DFT results

Within r²SCAN, a sheet of Sn2ZnO3 (Pmn21) (2 layers) is found to have an ionization potential of 5.14 eV. The B(Ga)[0] defect in BGaP2 (Pmc21, No. 26) (supercell size: 32 atoms, reference: pure elements) was studied in PET-OMat-S+D3(BJ) (machine-learned potential), where its defect formation energy equals 0.36 eV. Within LDA, the BCoNSc(100) surface (P4/nmm, No. 129) (thickness t = 6.6 Å) (remark: doubtful: it includes the strain energy of another functional's geometry) is found to have a surface energy of 2.80 J/m². Within HSE06, the Br6CsGeSc(11-20) surface (P312, No. 149) (thickness t = 14.0 Å) is found to have a computed smallest direct gap of 3.942 eV. Within r²SCAN+SOC, LaN4Sm3 (Pm-3m, No. 221) is found to have a largest spin moment on one atom of 4.971 μB and a largest orbital moment on one atom, in size of 0.838 μB. Within GGA-PBEsol, the (001) surface of YP5 (yttrium pentaphosphide) (P21/m, No. 11) (thickness t = 10.3 Å) is found to have a surface energy of 1.48 J/m². Within BEEF-vdW, Co4Rh3 (I4/mmm, No. 139) is found to have a density of states within about 0.4 eV of the Fermi level of 1.352 states/eV per atom, a spin polarisation near the Fermi level of -23.91 % and a largest spin moment on one atom of 1.749 μB. Within GGA-PBEsol, ZnCr2SnO6 (R3) is found to have a largest spin moment on one atom of 2.528 μB. the AsAu3Mg4(10-10) surface (R-3m, No. 166) (thickness t = 6.7 Å) was studied in r²SCAN, where its work function equals 3.98 eV. Within EAM (force field), the CuTa5W4(110) surface (P4/mmm, No. 123) (thickness t = 6.8 Å) is found to have a surface energy of 2.18 J/m². A slab cut parallel to the (10-10) plane of Ir3Ti4 (with a thickness of about 13 Å) was studied in HISS (remark: doubtful: the average over energy may be far from the value at the Fermi level itself, and can even change the other way), where its density of states within about 0.2 eV of the Fermi level equals 0.334 states/eV per atom. Within GGA-PBEsol, the LuO2Rb(11-20) surface (P63/mmc, No. 194) (thickness t = 8.5 Å) is found to have a computed smallest direct gap of 1.717 eV. Within MACE-MPA-0 (machine-learned potential), the Ga2HfZr(110) surface (I41md, No. 109) (thickness t = 8.1 Å) is found to have a surface energy of 1.56 J/m². Within PET-MAD-S 1.6 (machine-learned potential), Ga substituting for Zn (10-fold site) in LuZn12 (C2/m) (1 in 24) is found to have a substitution energy of 0.30 eV. the GaIn4N5(100) surface (Imm2, No. 44) (thickness t = 6.9 Å) was studied in r²SCAN+SOC, where its ionization potential equals 5.41 eV. the CuLi5O4(100) surface (P-1, No. 2) (thickness t = 13.2 Å) was studied in HSE06, where its electron affinity equals 2.65 eV. Within GGA-PBEsol, the Pd(Ag)[0] defect in AgAuPd6 (P4/mmm, No. 123) (supercell size: 32 atoms, reference: pure elements) is found to have a defect formation energy of 0.15 eV. Within HISS, the Fe3SiY2(10-10) surface (P63/mmc, No. 194) (thickness t = 13.2 Å) is found to have a density of states within about 0.2 eV of the Fermi level of 0.298 states/eV per atom and a spin polarisation near the Fermi level of 8.51 %. Within r²SCAN, GeSi7 (I-42m, No. 121) is found to have a lattice constant a of 5.469 Å and a lattice constant c of 10.91 Å. A neutral C interstitial in SnSi7C8 (C2) (48-atom cell) was studied in GFN1-xTB (tight binding), where its computed widest gap near the Fermi level equals 0.825 eV and its computed gap between filled and empty levels equals 0.558 eV. Fe2MnPt8 (C2/m, No. 12) was studied in MACE-MPA-0 (machine-learned potential), where its energy of formation equals -0.23 eV per atom. Within HSE06, Ti substituting for Ir in K2NaIrH6 (Fm-3m) (1 in 4) is found to have a computed gap between filled and empty levels of 2.706 eV, a net spin moment of the cell of 1 μB and a largest spin moment on one atom of 0.858 μB. The Bi(Pb) defect (6-fold site) in Pb2STe (Pmc21, No. 26) (1/16 substitution) was studied in PET-OMat-S (machine-learned potential) (remark: doubtful: it relaxed to a cell whose proportions differ from the given one's by over 8%), where its substitution energy equals 0.81 eV. Within GAM, the (001) surface of HfPo (Fm-3m) (8.9 Å film) (remark: doubtful) is found to have a density of states within about 0.2 eV of the Fermi level of 1.380 states/eV per atom. the CuMgP(10-10) surface (P63mc, No. 186) (thickness t = 10.2 Å) was studied in sX-LDA, where its electron affinity equals 4.24 eV. The H(i)[0] defect in NiPt2Zn (P4/mmm, No. 123) (supercell size: 32 atoms, reference: pure elements) was studied in PET-OMat-S (machine-learned potential), where its defect formation energy equals 0.38 eV. Ca2Cu11Ge4Zn (I4/mmm, No. 139) was studied in GGA-PBEsol (remark: doubtful), where its energy of mixing from CaCu6Ge2 and CaZn6Ge2 in the P4/mmm structure equals -27.34 meV/atom. Within r²SCAN, the In(i)[0] defect in Al2As6In5P (I-4m2, No. 119) (supercell size: 28 atoms) is found to have a largest shift of a host atom of 1.764 Å. The (101) surface of Ba3Lu2O6 (I4/mmm) (12.6 Å film) was studied in HSE06, where its electron affinity equals 1.07 eV. Within optB88-vdW, the K2PdS2(100) surface (Immm, No. 71) (thickness t = 5.4 Å) is found to have a work function of 2.93 eV. Within HSE06, the Se(S)[0] defect in Ag2BaGeSSe3 (P1, No. 1) (supercell size: 32 atoms, reference: pure elements) (remark: doubtful: it includes the strain energy of another functional's geometry) is found to have a defect formation energy of 0.12 eV. Within HSE06, a neutral Si interstitial in TaSi2C3 (Cm) (36-atom cell, from the pure elements) (remark: doubtful: it includes the strain energy of another functional's geometry) is found to have a defect formation energy of 2.03 eV.